DFT results

niobium tungsten sulfide NbWS₄ (Cm, #8), biaxial ε_∥ = +2.4%, (100) plane / PBEsol+SOC / density of states within about 0.2 eV of the Fermi level 0.432 states/eV per atom
hafnium titanium aluminum nitride HfTi₃AlN₃ (P3̄m1, #164), +2.4% axial strain in the [0001] direction / DFT (LDA) / lattice constant a 2.979 Å / lattice constant c 24.06 Å / density 7.024 g/cm³ / mean distance to the nearest neighbour 2.190 Å / shortest distance from Ti to its first shell of neighbours 2.053 Å / longest distance from Ti to its first shell of neighbours 2.127 Å